Computed values

With r2SCAN, we obtain for the (110) face of cubic NbCr in Pm-3m, cubic (6.5 Å thick film) a mean distance to the nearest neighbour of 2.644 Å, a distance between the film's outermost nuclei of 4.503 Å and a shortest distance between two atoms of 2.613 Å.

Calculations on the (110) surface of TaNbMo2 in P4/mmm (9.0 Å film) with r2SCAN yield a mean distance to the nearest neighbour of 2.723 Å, a distance between the film's outermost nuclei of 6.734 Å and a shortest distance between two atoms of 2.698 Å.

Calculations on the (110) surface of ScHfIrCu in F-43m (9.1 Å film) with r2SCAN yield a mean distance to the nearest neighbour of 2.662 Å, a distance between the film's outermost nuclei of 7.131 Å and a shortest distance between two atoms of 2.581 Å.

Calculations on the (110) face of orthorhombic CaInBr3 in Cmcm, orthorhombic (8.0 Å thick film) with HSE06 yield a mean distance to the nearest neighbour of 2.886 Å, a distance between the film's outermost nuclei of 6.876 Å and a shortest distance between two atoms of 2.803 Å.

Calculations on the (110) face of tetragonal ScZr4Cu in P4/mmm, tetragonal (8.9 Å thick film) with r2SCAN yield a mean distance to the nearest neighbour of 2.880 Å, a distance between the film's outermost nuclei of 7.011 Å and a shortest distance between two atoms of 2.710 Å.

Calculations on the (010) face of orthorhombic scandium sesquiselenide (Sc2Se3) in Fddd, orthorhombic (10.7 Å thick film) with HSE06 yield a mean distance to the nearest neighbour of 2.633 Å, a distance between the film's outermost nuclei of 8.908 Å and a shortest distance between two atoms of 2.592 Å.

Calculations on the (001) face of orthorhombic Ca3VN3 in Cmcm, orthorhombic (10.0 Å thick film) with HSE06 yield a mean distance to the nearest neighbour of 2.058 Å, a distance between the film's outermost nuclei of 7.572 Å and a shortest distance between two atoms of 1.788 Å.

Calculations on the (0001) face of trigonal ScPd2In2 in P-3m1, trigonal (16.4 Å thick film) with r2SCAN yield a mean distance to the nearest neighbour of 2.726 Å, a distance between the film's outermost nuclei of 14.68 Å and a shortest distance between two atoms of 2.684 Å.

Calculations on the (0001) surface of YPt2Pd3 in R-3m (7.0 Å film) with r2SCAN yield a mean distance to the nearest neighbour of 2.803 Å, a distance between the film's outermost nuclei of 4.979 Å and a shortest distance between two atoms of 2.792 Å.

With PBEsol, we obtain for a (010) slab of ScZrZn2 (around 14 Å thick, {110} surface in the parent cubic setting, substitutional Y on the outermost Sc sites) a mean distance to the nearest neighbour of 2.807 Å, a height between the outermost atoms of 12.31 Å and a distance from a replaced site to the nearest atom of the rest of the film of 2.992 Å.

Calculations on the (10-10) face of hexagonal Ca2Cu3Zn in P63/mmc, hexagonal (9.2 Å thick film) with r2SCAN yield a mean distance to the nearest neighbour of 2.638 Å, a distance between the film's outermost nuclei of 8.082 Å and a shortest distance between two atoms of 2.433 Å.

With r2SCAN, we obtain for the (110) surface of MgTiCuIn in P4mm (4.3 Å film) a mean distance to the nearest neighbour of 2.601 Å, a distance between the film's outermost nuclei of 2.571 Å and a shortest distance between two atoms of 2.427 Å.

Calculations on the (10-10) face of hexagonal Zr3CoAl3Sn2 in P-62m, hexagonal (12.1 Å thick film) with r2SCAN yield a mean distance to the nearest neighbour of 2.607 Å, a distance between the film's outermost nuclei of 10.46 Å and a shortest distance between two atoms of 2.466 Å.

Calculations on the (110) surface of Co3PtNi2 in C2/m (9.7 Å film) with r2SCAN yield a mean distance to the nearest neighbour of 2.403 Å, a distance between the film's outermost nuclei of 8.671 Å and a shortest distance between two atoms of 2.334 Å.

With PBEsol, we obtain for the (11-20) face of trigonal PtNi2Cu3 in P3m1, trigonal (7.8 Å thick film) a mean distance to the nearest neighbour of 2.416 Å, a distance between the film's outermost nuclei of 6.756 Å and a shortest distance between two atoms of 2.311 Å.

Calculations on a (110) slab of MnFeAl2 (~8 Å thick, outermost Fe replaced by Co) with PBEsol yield a mean distance to the nearest neighbour of 2.459 Å, a height between the outermost atoms of 6.531 Å and a distance from a replaced site to the nearest atom of the rest of the film of 2.408 Å.

With HSE06, we obtain for the (010) face of monoclinic SrBiO2Br in P21/m, monoclinic (8.5 Å thick film) a mean distance to the nearest neighbour of 2.355 Å, a distance between the film's outermost nuclei of 6.900 Å and a shortest distance between two atoms of 2.030 Å.

With r2SCAN, we obtain for the (110) face of cubic MgTiIrAl in F-43m, cubic (8.8 Å thick film) a mean distance to the nearest neighbour of 2.575 Å, a distance between the film's outermost nuclei of 8.471 Å and a shortest distance between two atoms of 2.475 Å.

With r2SCAN, we obtain for the (100) face of tetragonal HfRuNiSi2 in I-4m2, tetragonal (7.6 Å thick film) a mean distance to the nearest neighbour of 2.387 Å, a distance between the film's outermost nuclei of 6.024 Å and a shortest distance between two atoms of 2.232 Å.

With r2SCAN, we obtain for the (100) face of tetragonal Hf8Si in I4/mmm, tetragonal (13.9 Å thick film) a mean distance to the nearest neighbour of 2.968 Å, a distance between the film's outermost nuclei of 12.25 Å and a shortest distance between two atoms of 2.739 Å.

Calculations on the (100) face of orthorhombic Co4Ni3 in Immm, orthorhombic (4.9 Å thick film) with r2SCAN yield a mean distance to the nearest neighbour of 2.363 Å, a distance between the film's outermost nuclei of 3.519 Å and a shortest distance between two atoms of 2.325 Å.

With r2SCAN, we obtain for the (100) surface of Ca6AuAg in I4/mmm (5.2 Å film) a mean distance to the nearest neighbour of 3.150 Å, a distance between the film's outermost nuclei of 2.735 Å and a shortest distance between two atoms of 2.910 Å.

Calculations on a (100) slab of BaAgCuSb2 (film thickness ~7 Å, plane indexed on the ordered lattice, Li replacing the outermost Cu atoms) with PBEsol yield a mean distance to the nearest neighbour of 2.828 Å, a height between the outermost atoms of 5.400 Å and a distance from a replaced site to the nearest atom of the rest of the film of 2.791 Å.

With r2SCAN, we obtain for the (100) face of tetragonal LaAgCuGe2 in I-4m2, tetragonal (4.3 Å thick film) a mean distance to the nearest neighbour of 2.599 Å, a distance between the film's outermost nuclei of 3.142 Å and a shortest distance between two atoms of 2.415 Å.

With PBEsol, we obtain for the (010) face of orthorhombic NbCoAs in Pnma, orthorhombic (7.4 Å thick film) a mean distance to the nearest neighbour of 2.382 Å, a distance between the film's outermost nuclei of 6.043 Å and a shortest distance between two atoms of 2.272 Å.

With r2SCAN+D3(BJ), we obtain for a two-dimensional crystal of monoclinic Hf2TiSe2Te4 in C2/m, monoclinic (2 layers thick) a mean distance to the nearest neighbour of 2.707 Å, a height between the outermost atoms of 10.33 Å and a mean spacing of the layers of 6.697 Å.

With r2SCAN, we obtain for the (010) face of Rh2O3(II)-type diindium trioxide (8.3 Å thick film) a mean distance to the nearest neighbour of 2.106 Å, a distance between the film's outermost nuclei of 7.727 Å and a shortest distance between two atoms of 2.018 Å.

With HSE06, we obtain for the (110) face of orthorhombic CoAsO4 in Imma, orthorhombic (10.0 Å thick film) a mean distance to the nearest neighbour of 1.802 Å, a distance between the film's outermost nuclei of 8.336 Å and a shortest distance between two atoms of 1.711 Å.

With r2SCAN, we obtain for the (010) face of orthorhombic RuIrO4 in Cmmm, orthorhombic (9.5 Å thick film) a mean distance to the nearest neighbour of 1.944 Å, a distance between the film's outermost nuclei of 8.784 Å and a shortest distance between two atoms of 1.878 Å.

With HSE06, we obtain for the (100) face of orthorhombic dicalcium stannate (Ca2SnO4) in Pbam, orthorhombic (11.5 Å thick film) a mean distance to the nearest neighbour of 2.124 Å, a distance between the film's outermost nuclei of 10.84 Å and a shortest distance between two atoms of 1.961 Å.

Calculations on the (11-20) surface of ZrMo2SiC4 in P3m1 (6.8 Å film) with r2SCAN yield a mean distance to the nearest neighbour of 1.932 Å, a distance between the film's outermost nuclei of 5.504 Å and a shortest distance between two atoms of 1.785 Å.

With r2SCAN, we obtain for the (10-10) surface of Y2RhGa3 in P63/mmc (4.7 Å film) a mean distance to the nearest neighbour of 2.767 Å, a distance between the film's outermost nuclei of 3.588 Å and a shortest distance between two atoms of 2.590 Å.